Within DFT (r2SCAN), PdSi<sub>2</sub> in Cmce, No. 64 is found to have a ħω_p (intraband, unscreened) of 4.93 eV, a smallest eigenvalue of the unscreened plasma frequency tensor of 3.85 eV, a lowest-energy plasmon of 19.99 eV, an opaque-surface solar absorptance α<sub>sol</sub> of 44 %, a visible light transmittance of a 10 nm film of 22 % and a hyperbolic bandwidth of 0.00 eV. Cu<sub>3</sub>Ga in P6<sub>3</sub>/mmc, No. 194 was studied in DFT (r2SCAN), where its ħω_p (intraband, unscreened) equals 8.23 eV, its smallest eigenvalue of the unscreened plasma frequency tensor equals 7.75 eV, its lowest-energy plasmon equals 13.73 eV, its plasmonic figure of merit −ε′/ε″ at 633 nm equals 2.4, its opaque-surface solar absorptance α<sub>sol</sub> equals 22 % and its visible light transmittance of a 10 nm film equals 50 %.